1. amorphous Al2O3 with 7.2×10¹⁴ OH/cm², reaction [C5H7O2]* + Mo(cht)(CO)3 → [C5H7O2]Mo(cht)(CO)2* + CO (Mo(cht)(CO)3 = tricarbonyl(cycloheptatriene)molybdenum) at a full inhibitor layer of acetylacetone (enol) (bound by Hacac + OH* → C5H7O2* + H2O; 3.6 per nm²), less one molecule per cell,, 1.11 nm² surface unit cell, gas-phase pressure of 10 Pa: transition-state theory on r2SCAN+rVV10 (remark: not checked against measurements; a lower path may exist; from a constrained structure, not a true saddle; one patch of a glass that a learned potential made; the slab has a lower form; the top may be a constrained point on the way into the layer; with estimated vibrations) log10 of the prefactor of the reaction from the adsorbed state in s⁻¹ (250 °C) 11.8, log10 of the rate constant of the reaction from the adsorbed state in s⁻¹ (250 °C) -14.6
2. clean (110) surface of molybdenum, reaction MoO2Cl2 → MoO2Cl2* (between the inhibitors) at a full inhibitor layer of 1-hexyne (bound by BuCCH → C6H9* + ½ H2; 5.9 per nm²), less one molecule per cell,, 1.54 nm² surface unit cell, gas-phase pressure of 10 Pa: transition-state theory on r2SCAN+rVV10 (remark: not checked against measurements; from a constrained structure, not a true saddle; the top may be a constrained point on the way into the layer; with estimated vibrations) log10 of the prefactor of the reaction from the adsorbed state in s⁻¹ (400 °C) 12.2, log10 of the rate constant of the reaction from the adsorbed state in s⁻¹ (400 °C) 7.7
3. clean (110) surface of tungsten, reaction Ru(EtCp)2 → Ru(EtCp)* + EtCp* (Ru(EtCp)2 = bis(ethylcyclopentadienyl)ruthenium) at a full inhibitor layer of butanethiol (bound by BuSH → C4H9* + S* + ½ H2; 2.7 per nm²), 1.48 nm² surface unit cell, gas-phase pressure of 10 Pa: transition-state theory on r2SCAN+rVV10 (remark: not checked against measurements; a structure isn't fully relaxed; from a constrained structure, not a true saddle; the inhibitors move aside, over an unknown barrier; with estimated vibrations) log10 of the prefactor of the reaction from the adsorbed state in s⁻¹ (250 °C) 12.6, log10 of the rate constant of the reaction from the adsorbed state in s⁻¹ (250 °C) -27.5
4. amorphous HfO2 with 6.7×10¹⁴ OH/cm², reaction [C2H5O]* + HfCp(NMe2)3 → NMe2* + [C2H5O]Hf(C5H5)(NMe2)2 (HfCp(NMe2)3 = (cyclopentadienyl)tris(dimethylamido)hafnium) at a full inhibitor layer of ethanol (bound by EtOH + OH* → C2H5O* + H2O; 5.9 per nm²), less one molecule per cell,, 1.19 nm² surface unit cell, gas-phase pressure of 10 Pa: transition-state theory on r2SCAN+rVV10 (remark: not checked against measurements; a higher saddle may lie on the way; from a constrained structure, not a true saddle; one patch of a glass that a learned potential made; the constraint may raise the top; with estimated vibrations) log10 of the prefactor of the reaction from the adsorbed state in s⁻¹ (250 °C) 8.1, log10 of the rate constant of the reaction from the adsorbed state in s⁻¹ (250 °C) -19.0
5. clean (0001) surface of ruthenium, reaction Hf(NMe2)4 → Hf(NMe2)3* + NMe2* (Hf(NMe2)4 = tetrakis(dimethylamido)hafnium) at a full inhibitor layer of pivalic acid (bound by tBuCOOH → C5H9O2* + ½ H2; 3.8 per nm²), 1.57 nm² surface unit cell, gas-phase pressure of 10 Pa: transition-state theory on r2SCAN+rVV10 (remark: not checked against measurements; from a constrained structure, not a true saddle; with estimated vibrations) log10 of the prefactor of the reaction from the adsorbed state in s⁻¹ (250 °C) 8.6, log10 of the rate constant of the reaction from the adsorbed state in s⁻¹ (250 °C) -42.4
6. amorphous SiO2 with 4.1×10¹⁴ OH/cm², reaction O-H* + Ru(chd)(CO)3 → O-Ru(CO)3(chd·H)* (Ru(chd)(CO)3 = tricarbonyl(1,3-cyclohexadiene)ruthenium) at a full inhibitor layer of trimethoxy(propyl)silane (bound by Si(nPr)(OMe)3 + H* → SiC5H13O2* + CH4O; 2.8 per nm²), less one molecule per cell,, 1.45 nm² surface unit cell, gas-phase pressure of 10 Pa: transition-state theory on r2SCAN+rVV10 (remark: not checked against measurements; one patch of a glass that a learned potential made; the slab has a lower form; with estimated vibrations) log10 of the prefactor of the reaction from the adsorbed state in s⁻¹ (250 °C) 12.5, log10 of the rate constant of the reaction from the adsorbed state in s⁻¹ (250 °C) -1.9
7. TiN(100) (clean surface), reaction [C6H6N]* + Mo(PhEt)2 → [C6H6N]Mo(PhEt)* + PhEt (Mo(PhEt)2 = bis(ethylbenzene)molybdenum) at a full inhibitor layer of aniline (bound by aniline → C6H6N* + ½ H2; 4.5 per nm²), 1.78 nm² surface unit cell, gas-phase pressure of 10 Pa: transition-state theory on r2SCAN+rVV10 (remark: not checked against measurements; from a constrained structure, not a true saddle; with estimated vibrations) log10 of the prefactor of the reaction from the adsorbed state in s⁻¹ (250 °C) 12.8, log10 of the rate constant of the reaction from the adsorbed state in s⁻¹ (250 °C) -46.3
8. amorphous WO3 surface bearing 4.1 OH groups per square nanometer, a model of the native oxide on W metal, reaction O-H* + RuO4 → O-RuO3(OH)*, 1.46 nm² surface unit cell, gas-phase pressure of 10 Pa: transition-state theory on r2SCAN+rVV10 (remark: this method missed its lab check on sticking probabilities; a lower path may exist; one patch of a glass that a learned potential made; with estimated vibrations) log10 of the prefactor of the reaction from the adsorbed state in s⁻¹ (250 °C) 11.6, log10 of the rate constant of the reaction from the adsorbed state in s⁻¹ (250 °C) 0.0
9. amorphous TiO2 with 4.1×10¹⁴ OH/cm², reaction [C5H5N]H* + Hf(NMe2)4 → [C5H5N]Hf(NMe2)3* + HNMe2 (Hf(NMe2)4 = tetrakis(dimethylamido)hafnium) at a full inhibitor layer of pyridine (bound by pyridine + H* → C5H6N*; 1.4 per nm²), 1.46 nm² surface unit cell, gas-phase pressure of 10 Pa: transition-state theory on r2SCAN+rVV10 (remark: not checked against measurements; a lower path may exist; from a constrained structure, not a true saddle; one patch of a glass that a learned potential made; the reference layer relaxed to a lower form; the top may be a constrained point on the way into the layer; with estimated vibrations) log10 of the prefactor of the reaction from the adsorbed state in s⁻¹ (250 °C) 15.9, log10 of the rate constant of the reaction from the adsorbed state in s⁻¹ (250 °C) 3.2
10. amorphous Si3N4 with 4.3 NH2 and 4.3 NH per nm², reaction [C7H5O2]* + Ru(EtCp)2 → EtCp* + [C7H5O2]Ru(EtCp) (Ru(EtCp)2 = bis(ethylcyclopentadienyl)ruthenium) at a full inhibitor layer of benzoic acid (bound by PhCOOH + NH2* → C7H5O2* + NH3; 4.3 per nm²), 1.16 nm² cell, gas at 10 Pa: transition-state theory on r2SCAN+rVV10 (remark: not checked against measurements; from a constrained structure, not a true saddle; its edge-sharing tetrahedra may be unusually reactive; one patch of a glass that a learned potential made; the slab has a lower form; with estimated vibrations) log10 of the prefactor of the reaction from the adsorbed state in s⁻¹ (250 °C) 12.9, log10 of the rate constant of the reaction from the adsorbed state in s⁻¹ (250 °C) -90.2
11. clean (111) surface of copper, reaction [C6H6N]* + Hf(NO3)4 → NO3* + [C6H6N]Hf(NO3)3 at a full inhibitor layer of aniline (bound by aniline → C6H6N* + ½ H2; 5.4 per nm²), less one molecule per cell,, 1.48 nm² surface unit cell, gas-phase pressure of 10 Pa: transition-state theory on r2SCAN+rVV10 (remark: not checked against measurements; a higher saddle may lie on the way; a surface atom is drawn up, over an unknown barrier; an unconfirmed saddle; with estimated vibrations) log10 of the prefactor of the reaction from the adsorbed state in s⁻¹ (250 °C) 13.0, log10 of the rate constant of the reaction from the adsorbed state in s⁻¹ (250 °C) -12.9
12. amorphous Si2N2O surface terminated with 1.7 NH2, 3.4 OH and 3.4 NH groups per nm², reaction N-H* + Si3H8 → N-SiH(SiH3)2* + H2, 1.18 nm² surface unit cell, gas-phase pressure of 10 Pa: transition-state theory on r2SCAN+rVV10 (remark: this method missed its lab check on sticking probabilities; its edge-sharing tetrahedra may be unusually reactive; one patch of a glass that a learned potential made; the slab has a lower form; with estimated vibrations) log10 of the prefactor of the reaction from the adsorbed state in s⁻¹ (250 °C) 11.7, log10 of the rate constant of the reaction from the adsorbed state in s⁻¹ (250 °C) -3.7